Computed values

B2GP-PLYP-D3(BJ)//ωB97X-D3(BJ) run on SiH3⁻ formation from ZnH(SiH3) by gas-phase DEA with loss of neutral ZnH (remark: not checked against measurements) finished: 0 K thermochemical threshold energy = 1.65 eV
r2SCAN-D4//ωB97X-D3(BJ) run on the gas-phase dissociative ionization e⁻ + ClNO → NO + Cl⁺ + 2 e⁻ (remark: not checked against measurements) finished: 0 K thermochemical threshold energy = 14.93 eV